Simulation summary

With PBEsol, we obtain for randomly placed F atoms on Si sites in TiSi (Pnma, No. 62) (concentration 12% on the silicon sublattice, 6.2 per 100 sites overall) (remark: many defects may have changed form on relaxing) a d_min(F–F) of 2.37 Å, a d_min(F–Si) of 2.71 Å, a d_min(F–Ti) of 1.94 Å, a d_min(Si–Si) of 2.34 Å, a d_min(Si–Ti) of 2.45 Å and a d_min(Ti–Ti) of 2.90 Å.